DFT results

Task: estimate the ωB97M-V//r²SCAN+rVV10 result for HfI4 adsorbed on amorphous SiO2 (OSiMe3: 2.1 nm⁻², OH: 2.1 nm⁻²) (coverage 0.69 × 10¹⁴ cm⁻², molecular state) (remark: not checked against measurements; distant slab atoms move, so it may depend on the cell's size; one small patch, and a learned potential made the glass; the surface is metastable, as it has a lower form).
Answer: adsorption energy (negative if bound) -1.66 eV